DFT results

[GGA-PBEsol] AgCu₂PSe₄ (space group I-42m): polycrystalline shear modulus in the Voigt-Reuss-Hill approximation = 20.63 GPa, E_VRH = 56.35 GPa, elastic stiffness constant C11 = 91.91 GPa, elastic stiffness constant C12 = 64.53 GPa, elastic stiffness constant C13 = 60.40 GPa, elastic stiffness constant C33 = 79.14 GPa